First-principles data

Calculations on the (151) surface of YGaSn2 (Cmcm, no. 63) with r²SCAN yield a surface formation energy of 0.8 J/m^2.